Simulation summary

Q: What does HISS give for TiMoFe₂As₄ in Pm, monoclinic?
A: The calculated Eg is 0.00 eV.

Task: estimate the DFT (r2SCAN) result for Ti₄NbMo₃Fe₄ in P2/m, monoclinic (P = 16 GPa).
Answer: DOS within ~0.4 eV of EF 0.902 states/eV per atom